{"compound": "a free-standing (111) film of 3 cation layers cut from polar orthorhombic (Pca21) HfO2", "system": "polar axis c, with 4 H2O taken up on each face per 45 Å² cell", "method": "one-shot HSE06 on r2SCAN+rVV10 orbitals and geometries", "remark": "not checked against measurements; includes the effect of the field from its faces' net charge", "surface excess energy per unit area relative to the parent crystal and gaseous H2O at 0 K, averaged over both sides [J/m^2]": -0.146, "formation energy relative to monoclinic P21/c bulk and gas-phase H2O at 0 K [meV per cation]": 3.5}
{"compound": "substrate-free Hf0.5Zr0.5O2 film with a thickness of 8 cation layers, cut parallel to the (101) plane of the polar Pca21 crystal", "system": "polar axis c, Hf and Zr in alternate planes, with 1 × (O²⁻ added on the positive face and O²⁻ taken off on the negative face) per 37 Å² cell", "method": "HSE06 on r2SCAN+rVV10 geometries", "remark": "not checked against measurements; includes the effect of the field from its faces' net charge; it may have no barrier to the lower form; only metastable", "surface excess energy per unit area relative to the parent crystal, averaged over both sides [J/m^2]": 1.987, "E_rel (reference: bulk monoclinic P21/c) [meV per cation]": 636.9, "E(film with charges on its faces) − E(bare film), per charge pair [eV]": 0.877}
{"compound": "substrate-free ZrO2 film with a thickness of 8 cation layers, cut parallel to the (011) plane of the polar Pca21 crystal", "system": "polar axis c, with 1 HCl taken up on each face per 38 Å² cell", "method": "r2SCAN+rVV10", "remark": "not checked against measurements; includes the effect of the field from its faces' net charge; it may have no barrier to the lower form; only metastable", "surface excess energy per unit area relative to the parent crystal and gaseous HCl at 0 K, averaged over both sides [J/m^2]": 0.916, "formation energy relative to monoclinic P21/c bulk and gas-phase HCl at 0 K [meV per cation]": 305.0, "E − E_min (E_min: lowest energy found for this film) [meV per cation]": 42}